Simulation summary

Formula & Space group & Theory & Result \\
\hline
Ba$_4$Pu$_3$MoO$_{12}$ & P-1, #2 & r2SCAN+U & number of 5p electrons per barium atom in filled states 5.9; normalized first moment of the occupied Ba 5p projected density of states about the VBM -12.39 eV; number of 6d electrons per plutonium atom in filled states 1.5; normalized first moment of the occupied Pu 6d projected density of states about the VBM -3.98 eV; number of 5f electrons per plutonium atom in filled states 4.8; normalized first moment of the occupied Pu 5f projected density of states about the VBM -1.58 eV \\
Na$_7$Al(CO$_3$)$_2$(HCO$_3$)$_2$F$_4$ & P-1, #2 & r²SCAN & Pugh ratio (K/G) 1.96; P-wave velocity V$_P$ 5.91 km/s; shear wave velocity 3.26 km/s; mean sound velocity v$_m$ 3.63 km/s; Debye temperature (Θ$_D$) 490 K; minimum lattice contribution to the thermal conductivity 1.4 W/mK \\